First-principles data

* Ag2ZnSnS3Te [Cm]: HSE06 volume per atom 25 Å3/atom
* vanadium manganese tin silicide V₂MnSn₅Si [#5], +3.6% biaxial strain in the (001) plane: r2SCAN volume per atom 20 Å3/atom